Calculated properties

DFT-HSE06 gives the (010) K3Na2I5 surface in Immm (3.4 Å film) an average nearest-neighbor distance of 3.375 Å, a distance between the top and bottom atomic planes of the slab of 0.000 Å and a minimum nearest-neighbour distance of 3.267 Å.
DFT-PBEsol predicts that Y5IrRhO12 in C2 has an average volume per atom of 12.9 Å³ per atom.
DFT-PBEsol predicts that the (001) Ba2Se3 surface in P-1 (13.0 Å film) has an IP of 3.97 eV.
DFT-r2SCAN gives Sc2Al in P63/mmc an a-axis lattice constant of 4.891 Å and a length of lattice vector c of 6.168 Å. Experimentally, it has a = 4.888, c = 6.166 Å (Ni2In type, powder, X-ray diffraction).
DFT-PBEsol predicts that Y4PtGa3 in Cm (remark: doubtful: it relaxed to a cell whose proportions differ from the given one's by over 8%) has a DOS near E_F (about ±0.4 eV) of 0.814 states/eV per atom.
DFT-HSE06 predicts that a film, in (100) orientation, of MgLa2Ga2 (about 8 Å thick (on the ordered crystal's own axes), with Sn for the outermost Ga) has a calculated bandgap energy of 0.00 eV.
N12 gives Lu3Sc3Al2N in Fmm2 an average volume per atom of 20.6 Å³ per atom.
DFT-r2SCAN predicts that a neutral Se vacancy in a sheet of AgSeO3 (20-atom cell, from the pure elements) has a formation energy E_f of 4.72 eV.
DFT (LDA) gives the (100) silver zinc phosphate surface in I-4 (5.1 Å film) an electron affinity (EA) of 4.99 eV.
TM predicts that Pt substituting for Pd (8-fold site) in Pd4CuIn3 in P4/mmm (1 in 16) has a DOS near E_F (about ±0.4 eV) of 0.337 states/eV per atom.
DFT-PBEsol gives a neutral Sc-on-La antisite (ScLa) in LaScCu4 in P6/mmm (24-atom cell) a DOS near E_F (about ±0.4 eV) of 0.721 states/eV per atom.
MS-B86bl gives the (010) Cu2SnTe3 surface in Imm2 (6.4 Å film) a calculated bandgap energy of 0.00 eV.
OFR2 predicts that Ag2BiSbO2S2 in Imma has an effective mass of electrons of 0.27 mₑ.
DFT-PBEsol gives Ag3CuCo2Sn2 in R-3m an a-axis lattice constant of 4.395 Å and a length of lattice vector c of 21.92 Å.
MS0 gives a neutral S vacancy (VS) (site 4 of 6) in NbW3S6Te2 in Cm (24-atom cell, from the pure elements) (remark: doubtful: it includes the strain energy of another functional's geometry) a formation energy E_f of 3.52 eV.
DFT-PBEsol gives a neutral H vacancy (VH) (next to 6 H and 3 Lu) in hexagonal lutetium trihydride (24-atom cell) a largest atomic spin magnetic moment of 0.053 Bohr magnetons.
DFT-PBEsol predicts that a neutral Co vacancy in Ba2CoAgN in P4/mmm (30-atom cell) has a DOS near E_F (about ±0.4 eV) of 0.490 states/eV per atom, a spin polarisation near the Fermi level of -2.67 %, a total spin moment per cell of 1.272 Bohr magnetons and a largest atomic spin magnetic moment of 0.572 Bohr magnetons.
DFT-PBEsol predicts that a neutral Se vacancy (VSe) (site 1 of 5) in a sheet of InGa5TeSe5 (36-atom cell) (remark: doubtful) has an IP of 5.38 eV.
r²SCAN+SOC gives a neutral Sb-on-Pd antisite (SbPd) (site 1 of 4) in Nb2Pd9Sb in P4/mmm (24-atom cell, from the pure elements) (remark: doubtful: it includes the strain energy of another functional's geometry) a formation energy E_f of 2.09 eV.
TM predicts that the (001) surface of CaAuAl2 in Cmcm (10.5 Å film) has a DOS near E_F (about ±0.2 eV) of 0.538 states/eV per atom.
r²SCAN+SOC gives the (110) SnGe3 surface in Imm2 (11.9 Å film, hydrogen-capped) an electron affinity (EA) of 3.80 eV.
optB88-vdW gives Sn incorporated on the Ga sublattice (SnGa) in Al3GaSb3As in R3m (1 in 4) (remark: doubtful: it includes the strain energy of another functional's geometry) an energy of substitution of 0.93 eV.
DFT-r2SCAN predicts that Rh substituting for Ti in Ti3InN in Pm-3m (1 in 24) (remark: doubtful: the moment doesn't fit the electron count, so bands are partly filled on this k-mesh) has a total spin moment per cell of 2.835 Bohr magnetons and a largest atomic spin magnetic moment of 0.527 Bohr magnetons.
r²SCAN+rVV10 gives Pb incorporated on the Au sublattice (PbAu) in L12 AuCu3 in Pm-3m (1 in 8) a DOS near E_F (about ±0.4 eV) of 0.279 states/eV per atom.